Calculated properties

compound & symmetry & system & functional & remark & result \\
\hline
Zr2Ni2Ag & P4/mbm & - & HSE06 hybrid DFT & - & density of states within about 0.4 eV of the Fermi level 0.567 states/eV per atom \\
Hf2Se3Te & P3m1 & neutral Te-on-Se antisite (site 6 of 6), 36-atom cell & rVV10 & - & density of states within about 0.4 eV of the Fermi level 0.223 states/eV per atom \\
Cu2SiSe3 & Imm2 & neutral Se vacancy (next to 3 Cu and 1 Si), 30-atom cell & r2SCAN meta-GGA & - & density of states within about 0.4 eV of the Fermi level 0.113 states/eV per atom \\
Sc$_{6}$Sb$_{5}$Se & C2/m & - & BLYP & - & density of states within about 0.4 eV of the Fermi level 0.313 states/eV per atom \\
TiClI$_{2}$ & Cmcm & - & rVV10 & doubtful: the moment doesn't fit the electron count, so bands are partly filled on this k-mesh & density of states within about 0.4 eV of the Fermi level 1.007 states/eV per atom; spin polarisation near the Fermi level 22.39 %; largest spin moment on one atom 0.147 μB \\
TiRuIrSn & Imm2 & - & r2SCAN meta-GGA & - & density of states within about 0.4 eV of the Fermi level 0.327 states/eV per atom; shear modulus (Hill average) 103.3 GPa; Young's modulus (Hill average) 269.3 GPa; Poisson's ratio (Hill average) 0.303; longitudinal speed of sound in a polycrystal 5.462 km/s; transverse speed of sound in a polycrystal 2.903 km/s \\
Ca2CuO3 & Immm & Bi substituting for Ca, 1 in 10 & r2SCAN+SOC & - & density of states within about 0.4 eV of the Fermi level 0.181 states/eV per atom \\
In$_{3}$Se$_{4}$ & P$\bar{4}$3m & Al-for-In substitution, dopant: Al, 16.7% & r2SCAN meta-GGA & - & density of states within about 0.4 eV of the Fermi level 0.295 states/eV per atom \\
Sn$_{5}$Ge$_{8}$Si & Cm & - & HSE06 hybrid DFT & - & density of states within about 0.4 eV of the Fermi level 0.039 states/eV per atom \\
Pt8Sb & I4/mmm & neutral Pt vacancy (next to 10 Pt and 2 Sb), 27-atom cell & MS1 & - & density of states within about 0.4 eV of the Fermi level 0.872 states/eV per atom \\
BaTaSe3 & P63/mmc & Sc substituting for Ba, 1 in 6 & BEEF-vdW & - & density of states within about 0.4 eV of the Fermi level 0.418 states/eV per atom \\
Mn$_{3}$Fe$_{6}$PdNi$_{2}$ & P4mm & - & DFT (PBEsol) & doubtful & density of states within about 0.4 eV of the Fermi level 1.141 states/eV per atom; spin polarisation near the Fermi level 3.53 %; largest spin moment on one atom 2.489 μB \\
Pt$_{5}$Ag$_{6}$ & Cm & - & rev-vdW-DF2 & - & density of states within about 0.4 eV of the Fermi level 0.565 states/eV per atom \\
Co$_{2}$Al$_{2}$Ge & P$\bar{3}$m1 & - & r2SCAN meta-GGA & - & density of states within about 0.4 eV of the Fermi level 0.589 states/eV per atom \\
Mo$_{5}$CuAl$_{2}$ & P$\bar{4}$m2 & neutral missing Al atom, calculated in a cell of 32 atoms & r2SCAN meta-GGA & - & density of states within about 0.4 eV of the Fermi level 0.619 states/eV per atom \\
MgRh$_{2}$Si & P4/mmm & neutral antisite Rh on the Si sublattice, calculated in a cell of 32 atoms & DFT (PBEsol) & - & density of states within about 0.4 eV of the Fermi level 0.404 states/eV per atom \\
Ba$_{3}$Ca & P4/mmm & neutral Ne interstitial defect, calculated in a cell of 32 atoms & r2SCAN meta-GGA & - & density of states within about 0.4 eV of the Fermi level 1.426 states/eV per atom \\
ZrFeNi$_{4}$ & F$\bar{4}$3m & Cu-for-Ni substitution, sublattice concentration 1/16 & SOGGA & - & density of states within about 0.4 eV of the Fermi level 1.137 states/eV per atom; spin polarisation near the Fermi level -58.61 %; net spin moment of the cell 14.53 μB; largest spin moment on one atom 2.798 μB \\
NbMo$_{5}$ & C2/m & Ta-for-Nb substitution, sublattice concentration 1/6 & DFT (PBEsol) & - & density of states within about 0.4 eV of the Fermi level 0.584 states/eV per atom \\
W$_{2}$TiMoTe$_{8}$ & P1 & - & HSEsol & - & density of states within about 0.4 eV of the Fermi level 0.313 states/eV per atom \\
Hf$_{2}$Zr$_{2}$TiSe$_{10}$ & P3m1 & neutral O interstitial defect, calculated in a cell of 45 atoms & rVV10 & doubtful: the average over energy may be far from the value at the Fermi level itself, and can even change the other way & density of states within about 0.4 eV of the Fermi level 0.200 states/eV per atom \\
Sc$_{2}$TiGa$_{9}$ & P4/mmm & - & rev-vdW-DF2 & - & density of states within about 0.4 eV of the Fermi level 0.407 states/eV per atom \\
Pt$_{2}$PdSi$_{4}$ & R$\bar{3}$m & neutral Si self-interstitial, calculated in a cell of 28 atoms & SOGGA & - & density of states within about 0.4 eV of the Fermi level 0.286 states/eV per atom \\
V$_{5}$Cr & Cmmm & Mn-for-vanadium substitution (site 2 of 3), dopant: Mn, 20% & DFT (PBEsol) & - & density of states within about 0.4 eV of the Fermi level 0.966 states/eV per atom \\
calcium platinum nickel nitride (Ca2PtNiN) & P4/mmm & neutral Ca vacancy (V_Ca), supercell of 30 atoms & r2SCAN meta-GGA & - & density of states within about 0.4 eV of the Fermi level 0.378 states/eV per atom \\
HfRuSi & Pnma & - & DFT (PBEsol) & - & density of states within about 0.4 eV of the Fermi level 0.469 states/eV per atom \\
Hf$_{4}$In$_{2}$BN & P$\bar{3}$m1 & Se-for-B substitution, sublattice concentration 1/4 & r2SCAN+SOC & - & density of states within about 0.4 eV of the Fermi level 0.350 states/eV per atom \\
strontium palladium copper boride (SrPd3CuB) & P6/mmm & neutral B vacancy (V_B), supercell of 36 atoms & DFT (PBEsol) & - & density of states within about 0.4 eV of the Fermi level 0.283 states/eV per atom \\
HfZr$_{4}$TiN$_{6}$ & P3m1 & - & r2SCAN+SOC & - & density of states within about 0.4 eV of the Fermi level 0.333 states/eV per atom \\
Hf3Pd3Zn2 & P63/mcm & Ni substituting for Zn, 1 in 8 & r2SCAN+rVV10 & doubtful: the average over energy may be far from the value at the Fermi level itself, and can even change the other way & density of states within about 0.4 eV of the Fermi level 0.637 states/eV per atom \\
1T-NbS$_{2}$ & - & Se-for-S substitution, dopant: Se, 5.56% & GFN1-xTB (tight binding) & doubtful: it relaxed to a cell whose proportions differ from the given one's by over 8% & density of states within about 0.4 eV of the Fermi level 0.897 states/eV per atom \\
La$_{4}$PSe$_{2}$S & I4/mmm & - & DFT (PBEsol) & - & density of states within about 0.4 eV of the Fermi level 0.497 states/eV per atom; shear modulus (Hill average) 42.43 GPa; Young's modulus (Hill average) 108.4 GPa; elastic constant C11 201.6 GPa; elastic constant C12 21.39 GPa; elastic constant C13 21.47 GPa \\